Computed values

hafnium zirconium tantalum sulfide (HfZrTaS$_6$) (Cm); rev-vdW-DF2; volume per atom 21.0 Å^3/atom
Hf-Rh-Zn compound HfRhZn$_2$ (Cmm2); HSE06; volume per atom 16.1 Å^3/atom
Co-Pt-Ni compound CoPt$_6$Ni$_5$ (Cmmm); EAM (force field); volume per atom 12.7 Å^3/atom
cesium magnesium zinc arsenide (CsMgZn$_3$As$_3$) (Pmm2); r²SCAN; volume per atom 24.1 Å^3/atom
Ge3 Hf2 Si1 Ta4 (Amm2); PET-MAD-S 1.6 (machine-learned potential); volume per atom 16.9 Å^3/atom
Hf3Zr2TiAg6 (Cmm2); PET-OMat-S (machine-learned potential); volume per atom 19.5 Å^3/atom
TiMo3 (Cmmm); r2SCAN+SOC; volume per atom 15.7 Å^3/atom
Pt2 Se3 Te1 (P2/m); r2SCAN+rVV10; volume per atom 22.1 Å^3/atom
As1 Ca1 Ga1 O1 (P6$_3$mc); MACE-MPA-0+D3(BJ) (machine-learned potential); volume per atom 18.6 Å^3/atom
vanadium tungsten boride (V$_3$WB$_8$) (P6/mmm); MACE-MPA-0 (machine-learned potential); volume per atom 8.1 Å^3/atom
Cl2 I1 Li2 Tl1 (I$\bar{4}$2m); HSE06; volume per atom 27.4 Å^3/atom
strontium yttrium gold sulfide (SrYAuS$_3$) (P2$_1$/m); r²SCAN; volume per atom 23.6 Å^3/atom